compound  symmetry  case  functional  remark  result
CaPb3Ge2O8  C2  -0.5% uniaxial strain along [010]  GGA-PBEsol  doubtful  hole effective mass (harmonic mean over directions) 1.279 m0
In2PbCl2Br2  C2/m  (001)-plane biaxial strain: +1.2%  rVV10  -  hole effective mass (harmonic mean over directions) 0.716 m0; energy relative to the unstrained structure 0.395 meV/atom; mean in-plane stress (negative in compression) 0.163 GPa
SrPtI6  R-3m  -  r2SCAN+D3(BJ)  -  hole effective mass (harmonic mean over directions) 1.465 m0
C8H8OSe2  P-1  at 0.5 GPa  r2SCAN+D3(BJ)  -  hole effective mass (harmonic mean over directions) 2.149 m0
GaB4As3PSb  P1  at p = 3 GPa  BLYP+D3(BJ)  -  hole effective mass (harmonic mean over directions) 0.238 m0
C20H12As4S4  C2/c  -  vdW-DF2  doubtful  hole effective mass (harmonic mean over directions) 3.799 m0
Pb2BiTaO6  C2/m  (100)-plane biaxial strain: -1%  GGA-PBEsol  -  hole effective mass (harmonic mean over directions) 0.474 m0; energy relative to the unstrained structure 2.647 meV/atom; mean in-plane stress (negative in compression) -2.633 GPa
BI3 (boron iodide)  P6_3/m  at p = 8 GPa  TASK  -  hole effective mass (harmonic mean over directions) 0.547 m0
Zr2PdS6  P-1  using the Ti2PdS6 cell parameters  r2SCAN+D3(BJ)  doubtful  hole effective mass (harmonic mean over directions) 0.859 m0
Fr2PdF6  Fm-3m  -  GGA-PBEsol  -  hole effective mass (harmonic mean over directions) 3.465 m0; Hill-averaged shear modulus G_H 6.66 GPa; polycrystalline Young's modulus (Hill) 17.72 GPa; stiffness matrix element C11 26.02 GPa; stiffness matrix element C12 12.99 GPa
3R-Lu2CCl2  -  at p = 3 GPa  r2SCAN+D4  -  hole effective mass (harmonic mean over directions) 0.931 m0
CSe2 (carbon diselenide)  Pa-3  at p = 1.5 GPa  LDA  -  hole effective mass (harmonic mean over directions) 0.922 m0
Pb5HgSeTe5  P3m1  -  r²SCAN  -  hole effective mass (harmonic mean over directions) 1.260 m0
W2MoSe4Te2  P3m1  (0001)-plane biaxial strain: +1.5%  HSE06+D3  doubtful  hole effective mass (harmonic mean over directions) 0.942 m0
CaInSbSe  R3m  -  LDA  doubtful  hole effective mass (harmonic mean over directions) 0.161 m0
C8H16N2O8S2  P-1  at p = 6 GPa  r2SCAN+D3(BJ)  doubtful: the cell isn't fully relaxed  hole effective mass (harmonic mean over directions) 5.578 m0
Na2ScCrO4  P2/m  -  GGA-PBEsol  -  hole effective mass (harmonic mean over directions) 2.514 m0; largest local magnetic moment (spin contribution) 2.767 μB
I2Br  C2  uniaxial strain ε = +0.5% along [100]  r2SCAN+D3(BJ)  doubtful  hole effective mass (harmonic mean over directions) 0.969 m0
MnC18N5H16O4  P-1  uniaxial strain ε = +1.5% along [001]  r²SCAN  doubtful  hole effective mass (harmonic mean over directions) 1.446 m0
KAuCl4 (potassium gold(III) chloride)  P2_1/c  uniaxial strain ε = +1.6% along [010]  GGA-PBEsol  doubtful  hole effective mass (harmonic mean over directions) 2.622 m0
Li2YAsO4  P2/m  -  SCAN+rVV10  -  hole effective mass (harmonic mean over directions) 0.695 m0
PdS2Br6  P-1  on the lattice of PdSe2Br6  HSEsol  doubtful  hole effective mass (harmonic mean over directions) 1.258 m0
YGeTaO6  P312  -  N12  doubtful  hole effective mass (harmonic mean over directions) 2.264 m0
B2CSe  I-42d  -  r²SCAN  -  hole effective mass (harmonic mean over directions) 0.332 m0
CsRb3P2Br10  Pmm2  -  optB88-vdW  -  hole effective mass (harmonic mean over directions) 1.994 m0
Ag3InP2O8  C2/m  (001)-plane biaxial strain: +1.5%  AK13  -  hole effective mass (harmonic mean over directions) 2.707 m0
C8H10N2  P2_1/c  at p = 2 GPa  optB88-vdW  -  hole effective mass (harmonic mean over directions) 1.508 m0
orthorhombic perovskite barium titanium oxide  -  -  PBEsol+D3(BJ)-ATM  doubtful  hole effective mass (harmonic mean over directions) 1.167 m0
CdAl4SbAs3Se  Pm  +1.5% biaxial strain in the (100) plane  r²SCAN  -  hole effective mass (harmonic mean over directions) 0.307 m0; energy relative to the unstrained structure 4.746 meV/atom; mean in-plane stress (negative in compression) 2.027 GPa
Zn4Be3S6Se  R3m  -  GGA-PBEsol  -  hole effective mass (harmonic mean over directions) 0.512 m0
Hf3TiO8  R-3m  at p = 8 GPa  r²SCAN  -  hole effective mass (harmonic mean over directions) 0.737 m0
Pb3HgZn3S7  R3m  -  GGA-PBEsol  -  hole effective mass (harmonic mean over directions) 0.440 m0